When the Ag-Zn-Ga compound Ag2Zn3Ga2 [C2/m] is calculated with r2SCAN meta-GGA, the shortest interatomic distance d_min is 2.655 Å. When KGeTe3 [P-1] is calculated with HSE06 hybrid DFT, the formation energy is -0.47 eV per atom. When a substitutional Ga impurity at the Ru site in Ru-Al compound Ru2Al3 [I4/mmm] (1 in 18) is calculated with r2SCAN meta-GGA (remark: doubtful), the energy of substitution is 1.64 eV. When the neutral S vacancy (site 1 of 3) in Zn6S5Se [C222] (24-atom cell, from the pure elements) is calculated with r2SCAN+D4+SOC (remark: doubtful: it includes the strain energy of another functional's geometry), the energy of formation is 4.44 eV. We ran MS0 on Zr2Pt2S3Se5 [Pm] (remark: doubtful: it includes the strain energy of another functional's geometry) and found that its formation energy is -0.92 eV per atom. We ran N12 on In3Te4 [P-43m] and found that its N(E) within ~0.4 eV of EF is 0.535 states/eV per atom. When the (110) face of Au-Ag compound Au4Ag [C2/m] (6.9 Å film) is calculated with r2SCAN+SOC, the electron work function is 5.05 eV. We ran DFT (PBEsol) on In5AsSb4 [R-3m] and found that its incompressibility is 59 GPa.